{"formula": "ordered PtIn0.5Ga0.5", "sg": "P4/mmm", "xc": "DFT (r2SCAN)", "remark": "without LO-TO splitting", "ω_max(Γ) [cm^-1]": 183}
{"formula": "rhombohedral perovskite GaLaO3", "case": "-2% uniaxial strain parallel to [0001]", "xc": "DFT (r2SCAN)", "remark": "without LO-TO splitting", "ω_max(Γ) [cm^-1]": 727}
{"formula": "LaCuO3", "sg": "R-3c", "case": "-1.2% uniaxial strain along [11-20]", "xc": "MACE-MPA-0 (machine-learned potential)", "remark": "without LO-TO splitting", "ω_max(Γ) [cm^-1]": 505}
{"formula": "BeMg2Se4Zn", "sg": "I-42m", "xc": "HISS+SOC", "remark": "without LO-TO splitting", "ω_max(Γ) [cm^-1]": 468}
{"formula": "Cd3S3SeZn", "sg": "R3m", "xc": "DFT (LDA)", "remark": "without LO-TO splitting", "ω_max(Γ) [cm^-1]": 300}
{"formula": "C6NbTa2V3", "sg": "P4mm", "xc": "SevenNet-0 (machine-learned potential)", "remark": "without LO-TO splitting", "ω_max(Γ) [cm^-1]": 655}
{"formula": "Al3As2InP2", "sg": "Pmm2", "xc": "DFT-PBEsol", "remark": "without LO-TO splitting", "ω_max(Γ) [cm^-1]": 422}
{"formula": "AsBrCl2", "sg": "P1", "case": "at 6 gigapascals", "xc": "PET-OMat-S+D3(BJ) (machine-learned potential)", "remark": "without LO-TO splitting", "ω_max(Γ) [cm^-1]": 337}
{"formula": "PdSi2V2", "sg": "Immm", "case": "cell parameters taken from Ti2PdSi2", "xc": "hybrid DFT (HSE06)", "remark": "without LO-TO splitting", "ω_max(Γ) [cm^-1]": 482}
{"formula": "Al2PtPd", "sg": "P4/mmm", "xc": "hybrid DFT (HSE06)", "remark": "without LO-TO splitting", "ω_max(Γ) [cm^-1]": 334}
{"formula": "NbO3Tl", "sg": "P4mm", "xc": "DFT (r2SCAN)", "remark": "without LO-TO splitting", "ω_max(Γ) [cm^-1]": 843}
{"formula": "BiPd3", "sg": "Pmmn", "xc": "DFT-PBEsol", "remark": "without LO-TO splitting", "ω_max(Γ) [cm^-1]": 175}
{"formula": "Bi4Ga4HgSe", "sg": "R3m", "xc": "PET-MAD-S 1.6 (machine-learned potential)", "remark": "without LO-TO splitting", "ω_max(Γ) [cm^-1]": 231}
{"formula": "ordered ScTe0.5Se1.5", "sg": "P1", "case": "(010) in-plane biaxial strain of -1.5%", "xc": "PET-OMat-S (machine-learned potential)", "remark": "without LO-TO splitting", "ω_max(Γ) [cm^-1]": 277}
{"formula": "Y2Ge2O7", "sg": "C2/m", "case": "+1% biaxial strain in the (001) plane", "xc": "hybrid DFT (HSE06)", "remark": "without LO-TO splitting", "ω_max(Γ) [cm^-1]": 966}
{"formula": "BaMg2Sb2", "sg": "I4/mmm", "xc": "DFT-PBEsol", "remark": "without LO-TO splitting", "ω_max(Γ) [cm^-1]": 260}